First-principles data

* LaMnRuP2 (100) surface (I-4m2), 8.0 Å thick film: HSE06 D(E) averaged from about 0.2 eV below to about 0.2 eV above E_F 0.281 states/eV per atom, spin polarisation in the vicinity of the Fermi level 9.13 %, maximum local spin moment 3.575 μB
* LaSnSe (P4/nmm), neutral Se-on-Sn antisite, 24-atom cell: r2SCAN D(E) averaged from about 0.4 eV below to about 0.4 eV above E_F 0.425 states/eV per atom
* W2IrCo (P4/mmm): BEEF-vdW D(E) averaged from about 0.4 eV below to about 0.4 eV above E_F 0.627 states/eV per atom
* Fe2Pt2Ni5 (C2/m): r²SCAN+rVV10 D(E) averaged from about 0.2 eV below to about 0.2 eV above E_F 0.795 states/eV per atom, spin polarisation in the vicinity of the Fermi level -61.81 %, maximum local spin moment 3.165 μB
* AgInHfS3 (010) surface (Cmcm), 22.5 Å thick film: rMS-RPBEl electron affinity (EA) 4.29 eV
* MgCdZn2Se4 (Pmm2), neutral native Se interstitial (Se_i), 32-atom cell, μ_i = μ_i(pure element): r2SCAN defect formation enthalpy ΔH_f 1.60 eV
* Pd20Ag3Au (I4/mmm): EAM (force field) bulk modulus B_0 177 GPa
* Fe2ZnAl (I-4m2): PBEsol D(E) averaged from about 0.2 eV below to about 0.2 eV above E_F 0.731 states/eV per atom, average v_F 3.416 10⁵ m/s, spin polarisation in the vicinity of the Fermi level -38.22 %, C11 159.6 GPa, C12 170.9 GPa, C13 134.5 GPa